Simulation summary

r2SCAN run on underdense amorphous InGaZnO₄ of density 5.24 g/cm³, In atom (bonded to 6 O; 3.26 Å from the defect) at an O vacancy (charge +2; the missing O was bonded to 2 Ga and 1 Zn; nearest metals Zn at 2.3 Å, Ga at 2.5 Å, Ga at 2.7 Å, In at 3.3 Å and Ga at 3.8 Å) (remark: such values missed their lab check, which had only other elements; a learned potential made the glass; includes a lasting rearrangement of the glass) finished: ¹¹⁵In quadrupole coupling C_Q (eQV_zz/h) = -322 MHz, asymmetry parameter of the nuclear quadrupole interaction = 0.49